DFT results

Ag3Cu3Sn2 [Pm], +2% biaxial strain in the (001) plane, other dimensions held
functional: PBE
average nearest-neighbor distance: 2.755 Å
smallest first-neighbour distance of copper: 2.637 Å
distance from copper to the furthest atom in its first coordination sphere: 3.299 Å

rhombohedral CePbGa2O6 (cerium lead gallium oxide) [R32, #155], -2.25% uniaxial strain along [0001], other dimensions held
functional: PBE
average nearest-neighbor distance: 2.064 Å
smallest first-neighbour distance of gallium: 1.972 Å
distance from gallium to the furthest atom in its first coordination sphere: 2.036 Å

orthorhombic TaTi [Cmmm, No. 65], in the TiMo lattice
functional: PBE
average nearest-neighbor distance: 2.673 Å
average of the 14 shortest interatomic distances from the Ta site: 2.931 Å

hexagonal Ag$_3$As [P6$_3$cm, No. 185], +4.5% equibiaxial strain in (0001), other strain components zero
functional: PBEsol
average nearest-neighbor distance: 2.719 Å
smallest first-neighbour distance of arsenic: 2.685 Å
distance from arsenic to the furthest atom in its first coordination sphere: 3.439 Å

TiB [Pnma], +1.12% shear strain between [001] and [010]
functional: PBEsol
average nearest-neighbor distance: 2.063 Å
smallest first-neighbour distance of boron: 1.798 Å
distance from boron to the furthest atom in its first coordination sphere: 1.811 Å

RbZn2BO3H2 [R32], on the lattice of RbZn2BO3F2
functional: r²SCAN
average nearest-neighbor distance: 1.654 Å
d$_{avg}$ (H site to first-shell neighbours): 1.587 Å

K4CdP2 [R-3m], +3% uniaxial strain along [0001], other dimensions held
functional: LDA
average nearest-neighbor distance: 2.890 Å
smallest first-neighbour distance of phosphorus: 2.389 Å
distance from phosphorus to the furthest atom in its first coordination sphere: 2.389 Å

orthorhombic HfSiO$_4$ [Fmmm, No. 69], +2.4% equibiaxial strain in (100), other strain components zero
functional: PBEsol
average nearest-neighbor distance: 1.744 Å
smallest first-neighbour distance of hafnium: 1.930 Å
distance from hafnium to the furthest atom in its first coordination sphere: 1.966 Å

rhombohedral Al$_2$MgO$_4$ [R3m, No. 160], -1.5% equibiaxial strain in (0001), other strain components zero
functional: PBE
average nearest-neighbor distance: 1.864 Å
smallest first-neighbour distance of oxygen: 1.814 Å
distance from oxygen to the furthest atom in its first coordination sphere: 2.043 Å

orthorhombic Al$_2$InSb$_3$ [Imm2, No. 44], in the InGa$_2$Sb$_3$ lattice
functional: r²SCAN
average nearest-neighbor distance: 2.686 Å
average of the 4 shortest interatomic distances from the Al site: 2.672 Å

In5GaAl2N8 [Cm], -3.6% biaxial strain in the (001) plane, other dimensions held
functional: r²SCAN
average nearest-neighbor distance: 1.956 Å
smallest first-neighbour distance of indium: 2.057 Å
distance from indium to the furthest atom in its first coordination sphere: 2.171 Å

WMoIrCoCu4 [Amm2], +1% biaxial strain in the (001) plane, other dimensions held
functional: r²SCAN
average nearest-neighbor distance: 2.502 Å
smallest first-neighbour distance of molybdenum: 2.491 Å
distance from molybdenum to the furthest atom in its first coordination sphere: 2.751 Å

B1 NaH, +2% equibiaxial strain in (001), other strain components zero
functional: PBE
average nearest-neighbor distance: 2.419 Å
smallest first-neighbour distance of sodium: 2.419 Å
distance from sodium to the furthest atom in its first coordination sphere: 2.467 Å

hexagonal TlNaO [P6$_3$mc, No. 186], +1% equibiaxial strain in (0001), other strain components zero
functional: PBEsol
average nearest-neighbor distance: 2.360 Å
smallest first-neighbour distance of thallium: 2.465 Å
distance from thallium to the furthest atom in its first coordination sphere: 2.465 Å

monoclinic Al$_3$YN$_4$ [Pm, No. 6], in the InAl$_3$N$_4$ lattice
functional: PBE
average nearest-neighbor distance: 1.909 Å
average of the 4 shortest interatomic distances from the Y site: 2.172 Å

AlIn [P4/mmm], +4.5% uniaxial strain along [001], other dimensions held
functional: PBE
average nearest-neighbor distance: 3.195 Å
smallest first-neighbour distance of aluminum: 3.195 Å
distance from aluminum to the furthest atom in its first coordination sphere: 3.217 Å

rhombohedral WSTe [R3m, No. 160], in the ReSTe lattice
functional: PBE+D3(BJ)
average nearest-neighbor distance: 2.509 Å
average of the 3 shortest interatomic distances from the W site: 2.407 Å

Ni3Pd3Sn2 [Pmm2], on the lattice of Ni3Cu3Sn2
functional: PBEsol
average nearest-neighbor distance: 2.565 Å
average of the 12 shortest interatomic distances from the Pd site: 2.652 Å

monoclinic PtTiS$_2$Se$_2$ [P2/m, No. 10], in the HfPtS$_2$Se$_2$ lattice
functional: PBE+D3(BJ)
average nearest-neighbor distance: 2.469 Å
average of the 6 shortest interatomic distances from the Ti site: 2.504 Å

hexagonal Ag$_3$Sb [P-6m2, No. 187], +2% equibiaxial strain in (0001), other strain components zero
functional: PBEsol
average nearest-neighbor distance: 2.912 Å
smallest first-neighbour distance of silver: 2.852 Å
distance from silver to the furthest atom in its first coordination sphere: 3.128 Å

trigonal V$_5$PbGe$_6$ [P3m1, No. 156], in the PbSi$_5$Ge$_6$ lattice
functional: PBE
remark: doubtful
average nearest-neighbor distance: 2.499 Å
average of the 4 shortest interatomic distances from the V site: 2.525 Å

Pt3Pd5Si8 [Pm], +1.2% shear strain between [001] and [010]
functional: r²SCAN
average nearest-neighbor distance: 2.429 Å
smallest first-neighbour distance of silicon: 2.415 Å
distance from silicon to the furthest atom in its first coordination sphere: 2.848 Å

orthorhombic CuZnSi$_2$ [Pmn2$_1$, No. 31], in the CoCuSi$_2$ lattice
functional: PBEsol
average nearest-neighbor distance: 2.337 Å
average of the 10 shortest interatomic distances from the Zn site: 2.508 Å

tetragonal Al$_2$CuTa [I4/mmm, No. 139], [100], [001] shear strain component = +2.25%
functional: PBE
average nearest-neighbor distance: 2.694 Å
smallest first-neighbour distance of copper: 2.697 Å
distance from copper to the furthest atom in its first coordination sphere: 2.908 Å